Simulation summary

When the reaction Ru(tmm)(CO)3 → Ru(CO)3* + tmm* (Ru(tmm)(CO)3 = tricarbonyl(trimethylenemethane)ruthenium) on (110)-oriented W with a (2×1) superstructure of O in threefold hollows (one O per two surface W atoms) (1.13 nm² cell, gas at 10 Pa) is calculated with transition-state theory on optB88-vdW//r²SCAN+rVV10 (remark: r2SCAN+rVV10 missed its lab check on sticking probabilities; a bond of the adsorbed molecule is much longer than in the gas; a lower, reacted state exists; a structure isn't fully relaxed; the saddle covers only part of the step; the saddle may be that of another motion; with estimated vibrations), the log10 of the forward rate constant from the adsorbed state (s⁻¹) at 250 °C is 4.6.
We ran transition-state theory on rev-vdW-DF2//r²SCAN+rVV10 on the reaction O-H* + Hf(NMe2)4 → O-Hf(NMe2)3* + HNMe2 (Hf(NMe2)4 = tetrakis(dimethylamido)hafnium) at a full inhibitor layer of 1-hexyne (bound by BuCCH + OH* → C6H9* + H2O; 5.0 per nm²) on amorphous HfO2 with 6.7 OH per 100 Å² of surface (1.19 nm² cell, gas at 10 Pa) (remark: not checked against measurements; from a constrained structure, not a true saddle; one patch of a glass that a learned potential made; with estimated vibrations) and found that its log10 of the forward rate constant from the adsorbed state (s⁻¹) at 250 °C is -46.0.